First-principles data

When the adsorbed product of the step MoO2Cl2 → MoO2Cl* + Cl* on pristine cobalt (0001) substrate (θ = 1.19 nm⁻²) is calculated with r²SCAN on r²SCAN+rVV10 geometries (remark: the product may have lower forms), the Φ (with adsorbate) is 5.29 eV.